First-principles data

## Al(CH3)BrCl adsorbed on Al-terminated D023-ZrAl3(110)
rev-vdW-DF2 results
shortest Al-Zr distance (adsorbate Al, surface Zr): 2.92 Å
shortest bond from adsorbate Al to surface Al: 2.98 Å
shortest Br-Al distance (adsorbate Br, surface Al): 2.49 Å
shortest Cl-Al distance (adsorbate Cl, surface Al): 2.35 Å
d(Al–Br) in the adsorbate: 2.64 Å
d(Al–C) in the adsorbate: 1.97 Å